Within rev-vdW-DF2//r2SCAN+rVV10, the reaction O-H* + RuCp2 → O-Ru(C5H5)* + CpH (first ligand exchange) on hydroxylated α-cristobalite SiO$_2$(101) with 4.9 single silanols per nm² (1.63 nm² supercell) (remark: not checked against measurements) is found to have a pre-reaction adsorption energy, negative when bound of -0.71 eV, a reaction energy ΔE, separated reactants → separated products of 2.16 eV, a reaction energy for the lowest-energy site found, between separated reactants and separated products of 1.94 eV, an energy change from separated reactants to products still adsorbed on the surface of 0.40 eV and a desorption energy of the gaseous product of 1.76 eV. Within HSE06-D3(BJ)//r2SCAN+rVV10, the etch step (*Si)2(*SiH)SiF + HF(g) → (*Si)2SiF2 + *SiH2 (HF breaking the Si-Si dimer bond; doped with P; P in place of a subsurface Si, two bonds from the site) on Si(100)-(2×1), with one H on each dimer atom (1.18 nm² cell) (remark: not checked against measurements; a state is metallic, and so sensitive to the k-mesh; its electronic state is in doubt) is found to have an initial-state adsorption energy E$_{ad}$ (negative for binding) of -0.33 eV.